First-principles data

crystal, space group, system, theory, result
HfGaIr2, Fm-3m, on the lattice of HfMnIr2, r2SCAN, DOS near EF (about ±0.2 eV) 0.998 states/eV per atom; ⟨vF⟩ 2.722 10⁵ m/s; elastic stiffness c11 49.61 GPa; elastic stiffness c12 307.0 GPa; elastic stiffness c44 69.57 GPa
VB (vanadium monoboride), I4₁/amd, pressurized to 10 GPa, PBEsol, DOS near EF (about ±0.2 eV) 0.318 states/eV per atom
LiMgCoPb, F4̄3m, at the lattice parameters of LiMgPtPb, LDA, DOS near EF (about ±0.2 eV) 0.850 states/eV per atom; ⟨vF⟩ 3.422 10⁵ m/s; spin polarisation near the Fermi level -42.71 %; highest spin magnetic moment among all atomic sites 0.728 μB
Hf₂Zr₂Al₃, P6/mmm, (0001)-plane biaxial strain: +1%, N12-SX, DOS near EF (about ±0.2 eV) 0.286 states/eV per atom
NbPt, P2/m, -, r2SCAN, DOS near EF (about ±0.2 eV) 0.531 states/eV per atom
VRu₃, P6₃/mmc, +1.8% [0001]/[112̄0] shear strain, HSE06, DOS near EF (about ±0.2 eV) 1.062 states/eV per atom
Hf₂ScN, P6₃/mmc, (101̄0)-plane biaxial strain: -3%, PBEsol, DOS near EF (about ±0.2 eV) 0.989 states/eV per atom; E(ε) − E(0) 27.94 meV/atom; avg. in-plane stress (+ = tension) -9.073 GPa
Ba2Ru4As3P, Amm2, -, rev-vdW-DF2, DOS near EF (about ±0.2 eV) 0.363 states/eV per atom